Calculations on interstitial F (F_i) in Mo2C (dimolybdenum carbide) (Pbcn, No. 60) (in equilibrium with F2 at 1 bar, compound phases excluded) with RPBE on rescaled r2SCAN geometries (remark: not checked against measurements) yield a log10 of the fluorine solubility (atoms per host atom) at 100 °C of -19.6, a log10 of the fluorine solubility (atoms per host atom) at 400 °C of -12.7 and a log10 of the fluorine solubility (atoms per host atom) at 800 °C of -9.4.